Simulation summary

| Compound | System | Theory | Remark | Energy of the conduction band minimum relative to the (+2/0) transition level, between each charge state's most favourable site [eV] |
|---|---|---|---|---|
| oxygen vacancy in low-density amorphous InGaZnO4 (4.75 g/cm³) | sample #8, 168 atoms | DD-PBE0 | a learned potential made the glass; not checked against measurements; corrected for the glass's own relaxation | 0.78 |